Q: What does r²SCAN give for the point defect Sb_i in GaCo10B3 (space group Fm-3m)?
A: The change of the cell's net moment with one Sb atom added is -1.57 μB.